formula & space group & case & theory & remark & result \\
\hline
tetragonal GaNbO4 & I-4m2 & on the lattice of AlNbO4 & r2SCAN meta-GGA & - & calculated band gap 2.2 eV \\
tetragonal TaAu4 & I4/m & - & optB88-vdW & without LO-TO splitting & highest zone-center phonon 142 cm-1 \\
ScGe2SbSeS4 & Cm & - & DFT (PBEsol) & - & lattice constant a 12.12 Å; lattice constant b 5.394 Å; lattice constant c 8.536 Å; density 4.326 g/cm³; mean distance to the nearest neighbour 2.505 Å; β of the conventional cell 134.4 ° \\
rhombohedral ScSiSe3 & R-3 & - & PET-OMAD-S+D3(BJ) (machine-learned potential) & - & elastic constant C44 17.80 GPa; Poisson's ratio (Hill average) 0.239 \\
monoclinic SnPtS2TeSe & C2/m & +2.4% uniaxial strain along [010], other dimensions held & N12-SX & - & calculated smallest direct gap 1.194 eV \\
Ta5Mo & P4/mmm & - & r2SCAN meta-GGA & - & lowest optical phonon at the zone centre (negative if imaginary) 43.12 cm⁻¹ \\
tetragonal ZnFeSb & P4/nmm & - & PET-OMat-S (machine-learned potential) & - & elastic constant C44 46.46 GPa; Poisson's ratio (Hill average) 0.264; longitudinal speed of sound in a polycrystal 4.660 km/s; transverse speed of sound in a polycrystal 2.637 km/s; elastic Debye temperature 341.8 K \\
trigonal TlGa4AlP6 & P3m1 & - & r2SCAN meta-GGA & - & hole mass (harmonic mean over directions) 0.300 m_e \\
hexagonal BaAl5 & P6/mmm & on the lattice of BaGa5 & DFT-LDA & - & density of states within about 0.2 eV of the Fermi level 0.444 states/eV per atom \\
hexagonal MoNi5 & P-62m & - & RPA@r²SCAN & - & formation energy 0.0 eV/atom \\
tetragonal In3AlP4 & I-42m & - & DFT (PBEsol) & - & elastic constant C33 102.0 GPa; elastic constant C44 46.79 GPa; Poisson's ratio (Hill average) 0.288; Vickers hardness (empirical estimate) 5.328 GPa; longitudinal speed of sound in a polycrystal 5.261 km/s; transverse speed of sound in a polycrystal 2.871 km/s \\
CdAu2Al & P4/mmm & - & HSE06 hybrid DFT & - & elastic Debye temperature 156.4 K \\
monoclinic Na2HgSiSSe3 & Cm & - & DFT (PBEsol) & doubtful & mean electronic relative permittivity 6.467; long-wavelength refractive index (mean over directions) 2.543 \\
monoclinic C2I4S2 & P21/c & - & r²SCAN+D3(BJ) & - & volume 31 Å³/atom \\
triclinic Al4Te4BrClI2 & P1 & - & r²SCAN+D3(BJ) & - & lowest optical phonon at the zone centre (negative if imaginary) 27.26 cm⁻¹ \\
Be3HgTe4 & P-43m & - & r2SCAN meta-GGA & without LO-TO splitting & highest zone-center phonon 466 cm-1 \\
rhombohedral MgSc2GeO6 & R-3 & - & evGW@r²SCAN & - & calculated smallest direct gap 8.200 eV \\
rhombohedral Ge2Sn3 & R3m & - & DFT (PBEsol) & - & bulk modulus 49 GPa \\
TaRuCu2 & I4/mmm & - & SCAN & - & volume 13 Å³/atom \\
Al6As5Sb & P-4m2 & - & r2SCAN meta-GGA & - & formation energy -0.6 eV/atom \\
hexagonal TiVInC & P-6m2 & - & PET-OMAD-S (machine-learned potential) & - & elastic constant C44 89.98 GPa; Poisson's ratio (Hill average) 0.234; longitudinal speed of sound in a polycrystal 6.107 km/s; transverse speed of sound in a polycrystal 3.599 km/s; elastic Debye temperature 495.5 K \\
rhombohedral Al2B3N5 & R3m & at 20 GPa & DFT (PBEsol) & without LO-TO splitting & highest zone-center phonon 1272 cm-1 \\
tetragonal SrMgAsBr & P4/nmm & - & r2SCAN meta-GGA & - & density 4.081 g/cm³; mean distance to the nearest neighbour 2.885 Å; lattice constant a 4.683 Å; lattice constant c 9.896 Å; mean distance from the Sr site to its 4 nearest neighbours 3.047 Å \\
trigonal Ti3S4Te2 & P-3m1 & - & r²SCAN+rVV10 & - & bulk modulus 36 GPa \\
monoclinic CaAs2O6 & C2/m & - & DFT (PBEsol) & - & formation energy -1.7 eV/atom \\
Ac2Lu2Te5S & Cm & - & optB86b-vdW & - & calculated smallest direct gap 0.702 eV \\
cubic Sr2Ge & Fm-3m & - & r2SCAN meta-GGA & - & electron effective mass 0.59 m_e \\
tetragonal RbMgCsF4 & I4mm & - & LDA (VWN) & - & calculated band gap 5.9 eV \\
AgAuAlGaSe4 & I-4 & - & HISS+SOC & - & hole mass (harmonic mean over directions) 0.354 m_e \\
rhombohedral V2CGe & R3m & - & LDA (VWN) & - & density of states within about 0.2 eV of the Fermi level 0.674 states/eV per atom; mean Fermi velocity 3.018 10⁵ m/s \\
tetragonal Ta2WMo2 & I4mm & - & PET-OMat-S (machine-learned potential) & - & formation energy -0.2 eV/atom \\
orthorhombic LaTiNO2 & I212121 & - & r²SCAN+rVV10 & - & formation energy -3.1 eV/atom \\